Q: What does r2SCAN+U+rVV10 shifted to the HSE06 gap give for monoclinic CsFeI₃ (C2/c)?
A: The refractive index at 589 nm (at 35° from a) is 2.07, the refractive index at 589 nm (along b) is 2.07 and the refractive index at 589 nm (at 34° from c) is 2.13.

Q: What does r2SCAN+rVV10 shifted to the HSE06 gap give for NH4PO2F2 (Pnma)?
A: The refractive index at 589 nm (along a) is 1.45, the refractive index at 589 nm (along b) is 1.50 and the refractive index at 589 nm (along c) is 1.46.

Task: estimate the r2SCAN shifted to the HSE06 gap result for monoclinic ordered TiPtSn₀.₅Ge₀.₅ (Pm).
Answer: refractive index at 589 nm (along b) 5.67, refractive index at 589 nm (at 22° from a) 5.71 and refractive index at 589 nm (at 41° from c) 5.76

Task: estimate the r2SCAN shifted to the HSE06 gap result for trigonal Tl₂Ba₃PuO₉ (P3̄m1).
Answer: refractive index at 589 nm (across c) 2.48 and refractive index at 589 nm (along c) 2.42

Q: What does r2SCAN shifted to the HSE06 gap give for rhombohedral SrCd₂UO₆ (R3)?
A: The refractive index at 589 nm (across c) is 2.07 and the refractive index at 589 nm (along c) is 2.03.

Task: estimate the r2SCAN+rVV10 shifted to the HSE06 gap result for triclinic C₁₂H₁₅N₃O₄ (P1).
Answer: refractive index at 589 nm (at 24° from b) 1.55, refractive index at 589 nm (at 17° from a) 1.74 and refractive index at 589 nm (at 43° from c) 2.03

Task: estimate the r2SCAN+rVV10 shifted to the HSE06 gap result for hexagonal Ba₃PN (P6₃/mmc).
Answer: refractive index at 589 nm (across c) 3.53 and refractive index at 589 nm (along c) 3.44

Q: What does r2SCAN+rVV10 shifted to the HSE06 gap give for orthorhombic BaCaZnSb₂ (Cmc2₁)?
A: The refractive index at 589 nm (along a) is 4.48, the refractive index at 589 nm (along b) is 4.38 and the refractive index at 589 nm (along c) is 4.08.

Q: What does r2SCAN shifted to the HSE06 gap give for orthorhombic K₃Mg(CO₃)(PO₄) (Pmmn)?
A: The refractive index at 589 nm (along a) is 1.59, the refractive index at 589 nm (along b) is 1.52 and the refractive index at 589 nm (along c) is 1.59.

Q: What does r2SCAN+rVV10 shifted to the HSE06 gap give for trigonal Zr(HPO₃)₂ (P3̄m1)?
A: The refractive index at 589 nm (across c) is 1.75 and the refractive index at 589 nm (along c) is 1.68.

Q: What does r2SCAN+rVV10 shifted to the HSE06 gap give for BaSr2Al2P4 (C2/m)?
A: The refractive index at 589 nm (along b) is 2.99, the refractive index at 589 nm (at 12° from c) is 3.00 and the refractive index at 589 nm (at 18° from a) is 3.21.

Task: estimate the r2SCAN shifted to the HSE06 gap result for rhombohedral PbCd₂NpO₆ (R3).
Answer: refractive index at 589 nm (across c) 2.48 and refractive index at 589 nm (along c) 2.46

Task: estimate the r2SCAN+rVV10 shifted to the HSE06 gap result for SeAt (P-1).
Answer: refractive index at 589 nm (at 21° from c) 3.06, refractive index at 589 nm (at 42° from a) 2.82 and refractive index at 589 nm (at 11° from b) 4.40

Q: What does r2SCAN shifted to the HSE06 gap give for orthorhombic Sr₂CaWO₆ (Pmmn)?
A: The refractive index at 589 nm (along a) is 2.05, the refractive index at 589 nm (along b) is 2.04 and the refractive index at 589 nm (along c) is 2.04.

Q: What does r2SCAN+U shifted to the HSE06 gap give for monoclinic Co₂(PO₄)Cl (C2/c)?
A: The refractive index at 589 nm (at 9° from b) is 1.79, the refractive index at 589 nm (at 17° from c) is 1.80 and the refractive index at 589 nm (at 28° from a) is 1.84.

Task: estimate the r2SCAN+rVV10 shifted to the HSE06 gap result for orthorhombic NaTh₂P₃ (Immm).
Answer: refractive index at 589 nm (along a) 3.54, refractive index at 589 nm (along b) 4.15 and refractive index at 589 nm (along c) 3.74

Q: What does r2SCAN+rVV10 shifted to the HSE06 gap give for tetragonal Cs₄FeSe₄ (P4₂/nmc)?
A: The refractive index at 589 nm (across c) is 2.83 and the refractive index at 589 nm (along c) is 1.91.

Q: What does r2SCAN shifted to the HSE06 gap give for monoclinic Na₂CeAg₂S₄ (C2/m)?
A: The refractive index at 589 nm (nearly perpendicular to the ab plane) is 2.52, the refractive index at 589 nm (along b) is 2.80 and the refractive index at 589 nm (at 5° from a) is 3.24.

Q: What does r2SCAN shifted to the HSE06 gap give for rhombohedral AgAsO₃ (R3̄)?
A: The refractive index at 589 nm (across c) is 2.08 and the refractive index at 589 nm (along c) is 2.11.

Task: estimate the r2SCAN+U shifted to the HSE06 gap result for tetragonal K₆Co₂O₅ (P4₂/mnm).
Answer: refractive index at 589 nm (across c) 1.80 and refractive index at 589 nm (along c) 1.79

Q: What does r2SCAN shifted to the HSE06 gap give for monoclinic YTiF₇ (P2₁/c)?
A: The refractive index at 589 nm (along b) is 1.56, the refractive index at 589 nm (at 4° from c) is 1.56 and the refractive index at 589 nm (nearly perpendicular to the bc plane) is 1.58.

Q: What does r2SCAN shifted to the HSE06 gap+SOC give for tetragonal La₃O₄At (P4/mmm)?
A: The refractive index at 589 nm (across c) is 2.25 and the refractive index at 589 nm (along c) is 2.11.

Q: What does r2SCAN+rVV10 shifted to the HSE06 gap give for orthorhombic Cs₂Au₂ZrTe₄ (C222)?
A: The refractive index at 589 nm (along a) is 3.24, the refractive index at 589 nm (along b) is 3.14 and the refractive index at 589 nm (along c) is 3.20.

Task: estimate the r2SCAN+rVV10 shifted to the HSE06 gap result for TeF4 (P212121).
Answer: refractive index at 589 nm (along a) 1.66, refractive index at 589 nm (along b) 1.75 and refractive index at 589 nm (along c) 1.70

Q: What does r2SCAN+U shifted to the HSE06 gap give for orthorhombic Sr₄CoTiO₈ (Cmmm)?
A: The refractive index at 589 nm (along a) is 2.36, the refractive index at 589 nm (along b) is 2.39 and the refractive index at 589 nm (along c) is 2.38.

Task: estimate the r2SCAN+rVV10 shifted to the HSE06 gap result for CuSeO3 (P21/c).
Answer: refractive index at 589 nm (nearly perpendicular to the bc plane) 1.89, refractive index at 589 nm (along b) 2.09 and refractive index at 589 nm (at 8° from c) 2.17

Q: What does r2SCAN+rVV10 shifted to the HSE06 gap give for monoclinic Tl₃CrSe₃ (P2₁/m)?
A: The refractive index at 589 nm (along b) is 4.01, the refractive index at 589 nm (nearly perpendicular to the ab plane) is 4.16 and the refractive index at 589 nm (at 7° from a) is 4.37.

Q: What does r2SCAN shifted to the HSE06 gap give for hexagonal Ca₃C₃Se (P6̄m2)?
A: The refractive index at 589 nm (across c) is 2.23 and the refractive index at 589 nm (along c) is 3.09.

Task: estimate the r2SCAN shifted to the HSE06 gap result for PtP2O7 (P21/c).
Answer: refractive index at 589 nm (at 11° from a) 1.89, refractive index at 589 nm (along b) 1.98 and refractive index at 589 nm (at 12° from c) 2.00

Task: estimate the r2SCAN shifted to the HSE06 gap result for Li5USe5 (C2/m).
Answer: refractive index at 589 nm (at 32° from c) 2.98, refractive index at 589 nm (at 52° from a) 3.39 and refractive index at 589 nm (at 9° from b) 3.77

Task: estimate the r2SCAN+U shifted to the HSE06 gap result for CuCrO2 (P63/mmc).
Answer: refractive index at 589 nm (across c) 2.61 and refractive index at 589 nm (along c) 2.36

Task: estimate the r2SCAN+U shifted to the HSE06 gap result for monoclinic V₃Sb(PO₄)₄ (Pm).
Answer: refractive index at 589 nm (perpendicular to the bc plane) 1.85, refractive index at 589 nm (along c) 1.86 and refractive index at 589 nm (along b) 1.86